Simulation summary

threefold-coordinated Ga atom with one dangling bond and three N neighbours, near the interface between SiO2 and the polar faces of GaN, 0.7 Å into the GaN from interface 1, the Ga face, (0001), of GaN against SiO2, total charge 0, reaction: among the atoms of Ga-H + HF, a step that breaks Ga-O and F-H and forms Ga-F and H-H; HSE06 hybrid DFT (remark: one path at one site in one model; a more direct path may be much lower; the H2 is bound to the site; an end point may not be fully relaxed; the top is that of the reactants' approach, before the bond breaks; more than one step, with one saddle converged; not checked against measurements); saddle-point energy measured from the neutral passivated site and a gas-phase HF molecule at infinite separation: 0.28 eV